Computed values

* CdNaRbTe2 (space group No. 66): DFT-PBEsol calculated electronic band gap 1.4 eV
* Ga4CuCo5 (space group No. 123), (110)-oriented surface, film thickness 4.0 Å: PBEsol+DMFT calculated electronic band gap 0.0 eV